KZr$_{4}$Se$_{5}$ in P6$_{3}$/mmc by r2SCAN meta-GGA → density 6.06 g/cm³, energy above the convex hull of competing phases 35 meV per atom, E$_{coh}$ 5.15 eV per atom, N(E$_{F}$) 0.41 per eV per atom
TiPt$_{3}$ in C2/m by r2SCAN meta-GGA → density 17.38 g/cm³, energy above the convex hull of competing phases 52 meV per atom, E$_{coh}$ 6.30 eV per atom, N(E$_{F}$) 0.56 per eV per atom
Li$_{7}$Mg$_{2}$Ga$_{7}$O$_{16}$ in P2/m by DFT (PBEsol) → density 4.92 g/cm³
Sc2Rh5B2Sb in P4/mbm by DFT (PBEsol) → density 9.11 g/cm³, N(E$_{F}$) 0.28 per eV per atom